First-principles data

When Na4Li2CdCl8 (I4/mmm) is calculated with DFT-PBE (remark: doubtful: the cell and its end members may not have kept one structure), the energy of mixing from Na6CdCl8 and Li6CdCl8 in the Fm-3m structure is 20.23 meV/atom.